Relaxed structures from a DFT study of the gas-phase ligand exchange ScCl3 + GeH4 → ScHCl2 + GeH3Cl

They can include metastable forms and fragments. Learned potentials proposed many of the starting structures.

The reactants' complex (3 Cl, 1 Ge, 4 H and 1 Sc atoms, singlet), relaxed in ωB97X-D3(BJ):
9
pbc="F F F"
Sc 0.062 -1.389 0.866
Cl 0.098 -1.271 3.138
Cl -1.878 -2.048 -0.142
Cl 2.057 -1.616 -0.227
Ge -0.06 1.284 -0.798
H -0.163 0.122 -1.778
H 1.269 2.026 -0.876
H -1.277 2.205 -0.84
H -0.107 0.687 0.657
